Calculated properties

HSE06 + Boltzmann transport with a constant mean free path gives NiNbAs2 (Pnma) (crystal structure from r2SCAN, cell edges b, a, c in order of increasing length) (remark: the same calculation in r2SCAN missed its lab check) an ordinary weak-field Hall coefficient at 295 K (negative if electron-like) (field along a) of 8.23 ×10⁻¹⁰ m³/C, an ordinary weak-field Hall coefficient at 295 K (negative if electron-like) (field along b) of 3.96 ×10⁻¹⁰ m³/C, an ordinary weak-field Hall coefficient at 295 K (negative if electron-like) (field along c) of -0.660 ×10⁻¹⁰ m³/C and an ordinary weak-field Hall coefficient at 295 K (negative if electron-like) (averaged over directions) of 3.84 ×10⁻¹⁰ m³/C.
HSE06 + Boltzmann transport with a constant relaxation time gives RhZrGe (Pnma) (crystal structure from r2SCAN, cell edges b, a, c in order of increasing length) (remark: the same calculation in r2SCAN missed its lab check on Hall coefficients for a constant mean free path) an ordinary weak-field Hall coefficient at 295 K (negative if electron-like) (field along a) of -1.01 ×10⁻¹⁰ m³/C, an ordinary weak-field Hall coefficient at 295 K (negative if electron-like) (field along b) of 2.17 ×10⁻¹⁰ m³/C, an ordinary weak-field Hall coefficient at 295 K (negative if electron-like) (field along c) of 0.999 ×10⁻¹⁰ m³/C and an ordinary weak-field Hall coefficient at 295 K (negative if electron-like) (averaged over directions) of 0.720 ×10⁻¹⁰ m³/C.
r2SCAN + SOC + Boltzmann transport with a constant mean free path predicts that AuLaSb2 (P4/nmm) (after r2SCAN structural relaxation) (remark: the same calculation in r2SCAN missed its lab check; without dispersion, so weakly bound layers or chains may lie too far apart; the mean Hall coefficient's sign depends on the scattering that is assumed; so anisotropic that a polycrystal's value can lie far from the mean) has an ordinary weak-field Hall coefficient at 295 K (negative if electron-like) (field along a) of -5.68 ×10⁻¹⁰ m³/C, an ordinary weak-field Hall coefficient at 295 K (negative if electron-like) (field along c) of 2.78 ×10⁻¹⁰ m³/C and an ordinary weak-field Hall coefficient at 295 K (negative if electron-like) (averaged over directions) of -2.86 ×10⁻¹⁰ m³/C.
PBEsol + Boltzmann transport with a constant relaxation time gives C15 CaPd2 (Fd-3m) (r2SCAN structure) (remark: the same calculation in r2SCAN missed its lab check on Hall coefficients for a constant mean free path) an ordinary weak-field Hall coefficient at 295 K (negative if electron-like) of 0.373 ×10⁻¹⁰ m³/C.
PBEsol + Boltzmann transport with a constant mean free path predicts that SrCd2Ge2 (I4/mmm) (r2SCAN structure) (remark: the same calculation in r2SCAN missed its lab check; the mean Hall coefficient's sign depends on the scattering that is assumed) has an ordinary weak-field Hall coefficient at 295 K (negative if electron-like) (field along a) of -0.074 ×10⁻¹⁰ m³/C, an ordinary weak-field Hall coefficient at 295 K (negative if electron-like) (field along c) of -0.918 ×10⁻¹⁰ m³/C and an ordinary weak-field Hall coefficient at 295 K (negative if electron-like) (averaged over directions) of -0.355 ×10⁻¹⁰ m³/C.
PBEsol + Boltzmann transport with a constant relaxation time predicts that LiGa (Fd-3m) (r2SCAN structure) (remark: the same calculation in r2SCAN missed its lab check on Hall coefficients for a constant mean free path; may not be converged) has an ordinary weak-field Hall coefficient at 295 K (negative if electron-like) of 32.4 ×10⁻¹⁰ m³/C.
PBEsol + Boltzmann transport with a constant relaxation time gives In4PdCa (Cmcm) (r2SCAN-relaxed structure, a < c < b) (remark: the same calculation in r2SCAN missed its lab check on Hall coefficients for a constant mean free path) an ordinary weak-field Hall coefficient at 295 K (negative if electron-like) (field along a) of 0.929 ×10⁻¹⁰ m³/C, an ordinary weak-field Hall coefficient at 295 K (negative if electron-like) (field along b) of 0.422 ×10⁻¹⁰ m³/C, an ordinary weak-field Hall coefficient at 295 K (negative if electron-like) (field along c) of 2.75 ×10⁻¹⁰ m³/C and an ordinary weak-field Hall coefficient at 295 K (negative if electron-like) (averaged over directions) of 1.37 ×10⁻¹⁰ m³/C.
r2SCAN + SOC + Boltzmann transport with a constant relaxation time predicts that D023-ZrGa3 (I4/mmm) (r2SCAN structure) (remark: the same calculation in r2SCAN missed its lab check on Hall coefficients for a constant mean free path; so anisotropic that a polycrystal's value can lie far from the mean) has an ordinary weak-field Hall coefficient at 295 K (negative if electron-like) (field along a) of -4.83 ×10⁻¹⁰ m³/C, an ordinary weak-field Hall coefficient at 295 K (negative if electron-like) (field along c) of -2.40 ×10⁻¹⁰ m³/C and an ordinary weak-field Hall coefficient at 295 K (negative if electron-like) (averaged over directions) of -4.02 ×10⁻¹⁰ m³/C.
HSE06 + Boltzmann transport with a constant relaxation time gives YNiGe3 (Cmmm) (r2SCAN structure, axes a < c < b) (remark: the same calculation in r2SCAN missed its lab check on Hall coefficients for a constant mean free path; a component's sign depends on the scattering that is assumed; so anisotropic that a polycrystal's value can lie far from the mean) an ordinary weak-field Hall coefficient at 295 K (negative if electron-like) (field along a) of 2.07 ×10⁻¹⁰ m³/C, an ordinary weak-field Hall coefficient at 295 K (negative if electron-like) (field along b) of 2.54 ×10⁻¹⁰ m³/C, an ordinary weak-field Hall coefficient at 295 K (negative if electron-like) (field along c) of 0.388 ×10⁻¹⁰ m³/C and an ordinary weak-field Hall coefficient at 295 K (negative if electron-like) (averaged over directions) of 1.67 ×10⁻¹⁰ m³/C.
r2SCAN + Boltzmann transport with a constant relaxation time gives LaRh3Si2 (Imma) (r2SCAN structure, axes c < a < b) (remark: this method missed its lab check on Hall coefficients for a constant mean free path; so anisotropic that a polycrystal's value can lie far from the mean) an ordinary weak-field Hall coefficient at 295 K (negative if electron-like) (field along a) of 7.10 ×10⁻¹⁰ m³/C, an ordinary weak-field Hall coefficient at 295 K (negative if electron-like) (field along b) of 23.4 ×10⁻¹⁰ m³/C, an ordinary weak-field Hall coefficient at 295 K (negative if electron-like) (field along c) of 23.3 ×10⁻¹⁰ m³/C and an ordinary weak-field Hall coefficient at 295 K (negative if electron-like) (averaged over directions) of 17.9 ×10⁻¹⁰ m³/C.
LAK + Boltzmann transport with a constant mean free path gives LuCd3 (Cmcm) (r2SCAN structure, axes c < a < b) (remark: the same calculation in r2SCAN missed its lab check; the mean Hall coefficient's sign depends on the scattering that is assumed) an ordinary weak-field Hall coefficient at 295 K (negative if electron-like) (field along a) of -0.849 ×10⁻¹⁰ m³/C, an ordinary weak-field Hall coefficient at 295 K (negative if electron-like) (field along b) of 0.456 ×10⁻¹⁰ m³/C, an ordinary weak-field Hall coefficient at 295 K (negative if electron-like) (field along c) of 1.49 ×10⁻¹⁰ m³/C and an ordinary weak-field Hall coefficient at 295 K (negative if electron-like) (averaged over directions) of 0.366 ×10⁻¹⁰ m³/C.
HSE06 + Boltzmann transport with a constant mean free path gives BaRh2P2 (I4/mmm) (r2SCAN structure) (remark: the same calculation in r2SCAN missed its lab check; a component's sign depends on the scattering that is assumed) an ordinary weak-field Hall coefficient at 295 K (negative if electron-like) (field along a) of -0.362 ×10⁻¹⁰ m³/C, an ordinary weak-field Hall coefficient at 295 K (negative if electron-like) (field along c) of -1.19 ×10⁻¹⁰ m³/C and an ordinary weak-field Hall coefficient at 295 K (negative if electron-like) (averaged over directions) of -0.636 ×10⁻¹⁰ m³/C.
HSE06 + Boltzmann transport with a constant mean free path gives GaPdLi2 (F-43m) (after r2SCAN structural relaxation) (remark: the same calculation in r2SCAN missed its lab check; the mean Hall coefficient's sign depends on the scattering that is assumed) an ordinary weak-field Hall coefficient at 295 K (negative if electron-like) of -0.050 ×10⁻¹⁰ m³/C.
r2SCAN + Boltzmann transport with a constant relaxation time predicts that Rh2YSi (P63/mmc) (after r2SCAN structural relaxation) (remark: this method missed its lab check on Hall coefficients for a constant mean free path; a component's sign depends on the scattering that is assumed; so anisotropic that a polycrystal's value can lie far from the mean) has an ordinary weak-field Hall coefficient at 295 K (negative if electron-like) (field along a) of 5.67 ×10⁻¹⁰ m³/C, an ordinary weak-field Hall coefficient at 295 K (negative if electron-like) (field along c) of 10.5 ×10⁻¹⁰ m³/C and an ordinary weak-field Hall coefficient at 295 K (negative if electron-like) (averaged over directions) of 7.27 ×10⁻¹⁰ m³/C.
PBEsol + Boltzmann transport with a constant relaxation time predicts that β-PbLi (Pm-3m) (after r2SCAN structural relaxation) (remark: the same calculation in r2SCAN missed its lab check on Hall coefficients for a constant mean free path; the lattice has imaginary phonons at 295 K in one or more functionals) has an ordinary weak-field Hall coefficient at 295 K (negative if electron-like) of -0.236 ×10⁻¹⁰ m³/C.
LAK + Boltzmann transport with a constant mean free path predicts that SrCu2Ga (R-3m) (r2SCAN structure) (remark: the same calculation in r2SCAN missed its lab check; the mean Hall coefficient's sign depends on the scattering that is assumed; so anisotropic that a polycrystal's value can lie far from the mean) has an ordinary weak-field Hall coefficient at 295 K (negative if electron-like) (field along a) of 0.622 ×10⁻¹⁰ m³/C, an ordinary weak-field Hall coefficient at 295 K (negative if electron-like) (field along c) of 2.33 ×10⁻¹⁰ m³/C and an ordinary weak-field Hall coefficient at 295 K (negative if electron-like) (averaged over directions) of 1.19 ×10⁻¹⁰ m³/C.